Q: What does r2SCAN give for ordered Ga₀.₅Al₀.₅As₀.₅P₀.₅ in I2₁2₁2₁?
A: The ρ is 3.90 g cm⁻³, the signed distance to the hull of all other phases (positive above) is 19 meV/atom and the cohesion energy is 3.75 eV/atom.

Q: What does vdW-DF-cx give for α-ThSi2-type LaSi2 in I41/amd?
A: The ρ is 5.09 g cm⁻³, the signed distance to the hull of all other phases (positive above) is -23 meV/atom and the Fermi-level density of states is 0.55 per eV per atom.
Experimentally, it has a density of 5 g/cm³ (tetragonal, ThSi2 type).

Task: estimate the r2SCAN result for Al₂SrO₄ in P2₁/m.
Answer: ρ 4.40 g cm⁻³, signed distance to the hull of all other phases (positive above) 53 meV/atom and cohesion energy 6.17 eV/atom

Task: estimate the r²SCAN+rVV10 result for MgCu₂SiSe₃S in Cm.
Answer: ρ 4.48 g cm⁻³, signed distance to the hull of all other phases (positive above) 25 meV/atom and cohesion energy 3.93 eV/atom

Task: estimate the r2SCAN result for Ca6ThO8 in Fm-3m.
Answer: ρ 4.29 g cm⁻³, signed distance to the hull of all other phases (positive above) 160 meV/atom and cohesion energy 6.00 eV/atom

Task: estimate the r2SCAN result for NaClO₄ in Pnma.
Answer: ρ 2.66 g cm⁻³, signed distance to the hull of all other phases (positive above) 103 meV/atom and cohesion energy 2.88 eV/atom
Measurements on NaClO4 (Cmcm) find a cohesive energy of 2.818 eV per atom. Measurements on NaClO4 (phase not stated) find a density of 2.499 g/cm³ (orthorhombic).

Task: estimate the r2SCAN result for AgCd2BS4 in Pmn21.
Answer: ρ 4.75 g cm⁻³, signed distance to the hull of all other phases (positive above) 23 meV/atom and cohesion energy 3.43 eV/atom

Q: What does r2SCAN give for ordered Mg₀.₄Cd₀.₂Zn₀.₄Se in I4̄m2?
A: The ρ is 4.51 g cm⁻³, the signed distance to the hull of all other phases (positive above) is 15 meV/atom and the cohesion energy is 3.08 eV/atom.

Q: What does r2SCAN give for FeMn₂ in I4/mmm?
A: The ρ is 7.06 g cm⁻³, the signed distance to the hull of all other phases (positive above) is 50 meV/atom, the cohesion energy is 3.66 eV/atom and the Fermi-level density of states is 0.72 per eV per atom.

Q: What does r2SCAN give for Ta₂As₄O₁₁ in P1̄?
A: The ρ is 5.58 g cm⁻³, the signed distance to the hull of all other phases (positive above) is 36 meV/atom and the cohesion energy is 5.43 eV/atom.

Q: What does r2SCAN give for GaZr₃C in Cmcm?
A: The ρ is 6.63 g cm⁻³, the signed distance to the hull of all other phases (positive above) is -27 meV/atom, the cohesion energy is 6.29 eV/atom and the Fermi-level density of states is 0.63 per eV per atom.

Q: What does r2SCAN give for hexagonal La2O3 in P-3m1?
A: The ρ is 6.58 g cm⁻³, the signed distance to the hull of all other phases (positive above) is -446 meV/atom and the cohesion energy is 6.96 eV/atom.
When it is measured, the density is 6.51 g/cm³ (theoretical full density) and the cohesive energy is 7.0141 eV per atom (0 K).

Q: What does r2SCAN give for FeCu₃S₄ in I4̄2m?
A: The ρ is 4.41 g cm⁻³, the signed distance to the hull of all other phases (positive above) is 5 meV/atom, the cohesion energy is 3.93 eV/atom and the Fermi-level density of states is 0.47 per eV per atom.
Experiment gives FeCu3S4 (idaite) a density of 4.2 g/cm³ (specific gravity).

Task: estimate the r2SCAN result for Ga₈Ir₃Tb₃ in Immm.
Answer: ρ 10.65 g cm⁻³, signed distance to the hull of all other phases (positive above) 59 meV/atom and Fermi-level density of states 0.44 per eV per atom

Q: What does r2SCAN give for Ta₂Zn₄O₉ in P3̄c1?
A: The ρ is 7.77 g cm⁻³, the signed distance to the hull of all other phases (positive above) is 31 meV/atom and the cohesion energy is 5.46 eV/atom.

Task: estimate the r²SCAN+rVV10 result for Ba4P2O in Cmce.
Answer: ρ 4.74 g cm⁻³, signed distance to the hull of all other phases (positive above) -14 meV/atom and cohesion energy 4.41 eV/atom

Task: estimate the r2SCAN result for orthorhombic TiGd₂O₅.
Answer: ρ 6.60 g cm⁻³, signed distance to the hull of all other phases (positive above) -33 meV/atom and cohesion energy 7.03 eV/atom

Q: What does r²SCAN+U give for trirutile Ta₂CuO₆?
A: The ρ is 8.46 g cm⁻³ and the signed distance to the hull of all other phases (positive above) is 34 meV/atom.

Q: What does r2SCAN give for BiHg₃Ca₄ in I4/mmm?
A: The ρ is 7.28 g cm⁻³, the signed distance to the hull of all other phases (positive above) is 13 meV/atom, the cohesion energy is 2.22 eV/atom and the Fermi-level density of states is 0.32 per eV per atom.

Task: estimate the r2SCAN result for theta-Ni₂Si in P6₃/mmc.
Answer: ρ 7.57 g cm⁻³, signed distance to the hull of all other phases (positive above) 50 meV/atom, cohesion energy 5.12 eV/atom and Fermi-level density of states 0.56 per eV per atom
As measured, it has a density of 7.91 g/cm³ (θ, hexagonal, high-temperature).

Task: estimate the r2SCAN result for V₂Zn₂O₇ in P2₁/c.
Answer: ρ 4.45 g cm⁻³, signed distance to the hull of all other phases (positive above) 14 meV/atom and cohesion energy 5.16 eV/atom

Task: estimate the revTPSS result for Bi₂NiNb₄ in I4/mcm.
Answer: ρ 10.39 g cm⁻³ and Fermi-level density of states 0.90 per eV per atom

Q: What does r2SCAN give for Sr2CoScAsO3 in P4/nmm?
A: The ρ is 5.27 g cm⁻³, the signed distance to the hull of all other phases (positive above) is -21 meV/atom, the cohesion energy is 5.52 eV/atom and the Fermi-level density of states is 0.13 per eV per atom.

Task: estimate the r2SCAN result for scheelite-type BaWO4 in I41/a.
Answer: ρ 6.33 g cm⁻³, signed distance to the hull of all other phases (positive above) -91 meV/atom and cohesion energy 6.44 eV/atom
Experimentally, it has a density of 6.4 g/cm³ (tetragonal).